a-In-Ga-O (cation ratio In:Ga = 1:5), O atom (bonded to 1 In and 2 Ga; 2.41 Å from the defect) at an O vacancy with two H 4.2 and 7.2 Å away (charge +2; as one H on metal and a hydroxyl; the missing O was bonded to 3 Ga; the metals nearest to the vacant site are Ga at 1.9 Å, Ga at 2.2 Å, Ga at 2.3 Å, Ga at 3.0 Å and Ga at 3.0 Å) / DFT (r2SCAN) (remark: not checked against measurements; a learned potential made the glass; without the cell's charged background, about 0.2 eV higher per unit of positive charge; with the core hole its sign may differ) / O 1s BE shift (initial state only) vs. mean O BE of the defect-free film -0.07 eV / O 1s BE shift (initial state only, same atom, defective minus pristine) -0.75 eV
lone W adatom on stepped Re(0001) at the B step (triangular microfacet) / transition-state theory on PBEsol with r2SCAN+rVV10's prefactor (remark: the same calculation in r2SCAN+rVV10 missed its lab check on barriers) / rate constant k(25 °C) per path for terrace hops 390000 s⁻¹ / rate constant k(100 °C) per path for terrace hops 8.8e+06 s⁻¹ / rate constant k(250 °C) per path for terrace hops 3.1e+08 s⁻¹ / rate constant k(400 °C) per path for terrace hops 2.2e+09 s⁻¹
diamond-cubic Ge, complex of a hydrogen interstitial defect and gallium at a substitutional site, at the measured lattice, charge 0, Cs but nearly C3v symmetry / DFT (r2SCAN) / H-Ge bond distance at the defect in the 64-site cell with one k-point 1.579 Å / total spin moment m_spin 0 Bohr magnetons
amorphous indium gallium zinc oxide with an atomic ratio of In:Ga:Zn = 1:1:2, Zn atom (neighbours O at 1.91, 1.98 and 2.05 Å; nearest metal In at 3.00 Å; 2.16 Å from the defect) at an O vacancy with one H 4.7 Å away (charge 0; as H on metal; the missing O was bonded to 1 In and 2 Zn; the metals nearest to the vacant site are In at 1.6 Å, Zn at 2.2 Å, Zn at 2.4 Å, Zn at 3.1 Å and Ga at 3.4 Å) / HSE06 on r2SCAN geometries (remark: a learned potential made the glass; it may ionize in a larger cell; this form is never the stable one in HSE06) / s-channel spin population in the atom's projector augmented-wave sphere 0.022 electrons / p-orbital spin population in the atom's PAW sphere 0.021 electrons / d-projected spin population within the atomic PAW sphere 0.010 electrons
the reaction Ru(Me-amd)2(CO)2* → Ru(CH3NC(CH3)NCH2)(Me-amd)(CO)2* + H* on Ru(10-15) precovered with 5.9 Si per nm², 1.69 nm² cell, Me-amd: N,N'-dimethylacetamidinate / r2SCAN+rVV10//rev-vdW-DF2 (remark: the same calculation in rev-vdW-DF2 missed its lab check on clean surfaces' barriers; it binds differently on the clean surface) / transition-state energy relative to that on the clean surface, both referenced to the gas phase 3.38 eV
amorphous indium gallium zinc oxide with an atomic ratio of In:Ga:Zn = 2:1:3, O atom (bonded to 2 In and 1 Zn; to 2 In and 2 Zn without the defect; 2.03 Å from the defect) at interstitial H (charge +1; as a hydroxyl; nearest metals Zn at 2.2 Å, Zn at 2.4 Å, Zn at 2.4 Å, Zn at 2.5 Å and Zn at 3.2 Å) / DFT (r2SCAN) (remark: such values missed their lab check; a learned potential made the glass; includes a lasting rearrangement of the glass) / nuclear quadrupole coupling constant C_Q of ¹⁷O 4.26 MHz / EFG asymmetry parameter η 0.63
hafnon (HfSiO4), hafnium-site cobalt, net spin 6 μB at charge +1 and 5 μB at charge 0 / DFT (r2SCAN) (remark: the same atoms are lower as another defect; the spin is unsure; one charge would lose its carrier to a band; depends on the cell's size) / ΔQ in the one-dimensional configuration coordinate diagram (+1/0) 0.45 amu^½ Å / max. atomic displacement, +1/0 0.01 Å
Si4O5N2 on Si(001), Si dangling bond (backed by three Si, a model of the Pb1 centre) near the interface, 1.0 Å into the Si from interface 2, total charge 0, reaction: Si• + H2 → Si-H + H / HISS (remark: one path at one site in one model; the same calculation in HSE06 missed its lab check) / reaction energy ΔEr with non-interacting reactants and non-interacting products 1.12 eV